C₂H₇N₃O₂ in P-1, at 2 GPa
functional: r2SCAN+D3(BJ)
remark: doubtful
hole mass (harmonic mean over directions): 2.943 m_e

C₃₀H₂₀ in P-1, at 1 GPa
functional: r2SCAN+D4
remark: doubtful: the cell isn't fully relaxed
hole mass (harmonic mean over directions): 6.433 m_e

15R-SiC in R3m, -1.6% uniaxial strain along [1-100]
functional: GFN1-xTB (tight binding)
hole mass (harmonic mean over directions): 1.025 m_e
energy relative to the unstrained cell: 3.216 meV/atom
uniaxial stress, positive in tension: -5.702 GPa
experimental value: unstrained SiC (6H, P63mc): hole mass 1 m_e

ZrMoWO₈ in Cm, at 12 GPa
functional: MGGAC
hole mass (harmonic mean over directions): 1.796 m_e

BaCaSnO₄ in Cmc2₁
functional: DFT-PBEsol
remark: doubtful
hole mass (harmonic mean over directions): 1.937 m_e

C₆H₆S₆ in P2₁/c, at 6 GPa
functional: rVV10
remark: doubtful
hole mass (harmonic mean over directions): 1.856 m_e

ordered Ca₀.₅Sr₀.₅InCl₃ in R3
functional: DFT (LDA)
remark: doubtful
hole mass (harmonic mean over directions): 5.653 m_e

Cs₂SnCl₅Br in I4mm, on the lattice of Cs2GeCl5Br
functional: DFT-HSE06
remark: doubtful
hole mass (harmonic mean over directions): 1.478 m_e

SrCaO2 in R-3m, -1% biaxial strain in the (0001) plane
functional: DFT-r2SCAN
hole mass (harmonic mean over directions): 0.876 m_e
energy relative to the unstrained cell: 2.274 meV/atom
mean in-plane stress, positive in tension: -2.176 GPa

ordered Hf₀.₅Zr₀.₅S₁.₇₅Se₀.₂₅ in P3m1, -1% uniaxial strain along [0001]
functional: mTASK
hole mass (harmonic mean over directions): 0.372 m_e

MgNa₂SnTe₄ in I-4
functional: DFT (LDA)
hole mass (harmonic mean over directions): 0.439 m_e

La₃CuZrS₇ in P6₃, +1.2% biaxial strain in the (10-10) plane
functional: DFT-r2SCAN
hole mass (harmonic mean over directions): 1.738 m_e
energy relative to the unstrained cell: 1.499 meV/atom
mean in-plane stress, positive in tension: 0.817 GPa

Li₄CdN₂ in C2/m, +2.4% biaxial strain in the (0001) plane, other dimensions held
functional: DFT (LDA)
hole mass (harmonic mean over directions): 1.166 m_e
energy relative to the unstrained cell: 5.824 meV/atom
mean in-plane stress, positive in tension: 3.480 GPa

ordered Ba₀.₅Sr₀.₅LiP in P-3m1
functional: DFT-r2SCAN
hole mass (harmonic mean over directions): 0.345 m_e

indium monoselenide (InSe) in C2/m, -1.5% biaxial strain in the (100) plane, other dimensions held
functional: optPBE-vdW
hole mass (harmonic mean over directions): 0.286 m_e
energy relative to the unstrained cell: 2.658 meV/atom
mean in-plane stress, positive in tension: -0.993 GPa
experimental value: unstrained InSe (hexagonal): hole mass 0.5 m_e (in the basal plane)

C7H7ClO4 in P-1, at 0.5 GPa
functional: OFR2
remark: doubtful
hole mass (harmonic mean over directions): 4.712 m_e